Calculated properties

TaPt2Pd in Pmmn by r2SCAN meta-GGA => reflectivity at 589 nm 53.90 %, refractive index at 589 nm 4.458, k at 589 nm 2.982, refractive index at 193 nm 1.252, k at 193 nm 2.270